crystal & space group & case & functional & remark & lattice strain Δd/d0 of the (0001) planes [%] \\
\hline
PdNa2C2 & P-3m1 & -1.2% biaxial strain in the (0001) plane & DFT (PBEsol) & - & 0.112 \\
HfSiC2 & P6_3mc & +1.6% biaxial strain in the (0001) plane & DFT (PBE) & - & -0.836 \\
low quartz (silica) & - & -1% biaxial strain in the (0001) plane & DFT (PBEsol) & - & 0.203 \\
nickel nitride & P6_322 & -2% biaxial strain in the (0001) plane & DFT (PBE) & - & 2.331 \\
Sn2HfS6 & P-3m1 & -2% biaxial strain in the (0001) plane & r2SCAN+D3(BJ) & - & 1.177 \\
AlInO3 & R3 & +1.5% biaxial strain in the (0001) plane & DFT (PBEsol) & - & -0.858 \\
h-boron nitride & - & +1.5% biaxial strain in the (0001) plane & rev-vdW-DF2 & - & 0.249 \\
WMoSeTe3 & P3m1 & -1.5% biaxial strain in the (0001) plane & rev-vdW-DF2 & - & 0.727 \\
CaCu5-type Cu5Sr & P6/mmm & +3% biaxial strain in the (0001) plane & DFT (r2SCAN) & - & -2.552 \\
ordered Si0.5Ge0.5 & P3m1 & +1% biaxial strain in the (0001) plane & DFT (PBEsol) & - & -0.361 \\
Hf3Ti2Ga3 & P63/mcm & +0.8% biaxial strain in the (0001) plane & DFT (PBEsol) & - & -0.495 \\
ordered AlP0.4As0.6 & R3m & +1% biaxial strain in the (0001) plane & DFT (PBE) & - & -0.481 \\
Nb2Ti3C2N3 & R3m & +1.5% biaxial strain in the (0001) plane & DFT (PBE) & - & -1.124 \\
Hf2ZrS5Se & P3m1 & -1.5% biaxial strain in the (0001) plane & r2SCAN+D3(BJ) & - & 0.648 \\
Sn6Mn6Hf & P6/mmm & +0.75% biaxial strain in the (0001) plane & DFT (PBE) & - & -0.299 \\
ZnCoO2 & P3m1 & -2% biaxial strain in the (0001) plane & DFT (LDA) & not the ground state & 2.177 \\
Co2PBr & P-6m2 & -1% biaxial strain in the (0001) plane & DFT (PBE) & - & 0.722 \\
ordered Ge0.875Sn0.125 & P3m1 & +1.5% biaxial strain in the (0001) plane & DFT (PBE) & - & -0.530 \\
ordered CdSe0.25Te0.75 & P3m1 & -1% biaxial strain in the (0001) plane & DFT (r2SCAN) & - & 0.831 \\
VSn2S6 & P-3m1 & -1% biaxial strain in the (0001) plane & PBE+D3(BJ) & - & 0.942 \\
Sn3HfS8 & R-3m & +1.5% biaxial strain in the (0001) plane & DFT (PBEsol) & - & -0.686 \\
Al2NP & P3m1 & -1.5% biaxial strain in the (0001) plane & DFT (PBE) & - & 0.923 \\
WMo2ReS8 & P3m1 & -2% biaxial strain in the (0001) plane & PBE+D3(BJ) & - & 1.186 \\
Pt3TiS6Se2 & P3m1 & -1.2% biaxial strain in the (0001) plane & PBE+D3(BJ) & - & 1.911 \\